First-principles data

Task: estimate the DFT (LDA) result for As2Cs2HgNa2 in R-3m.
Answer: computed minimum direct band gap 0.810 eV

Q: What does DFT-HSE06 give for BaCuO4 in P-1?
A: The computed minimum direct band gap is 2.377 eV.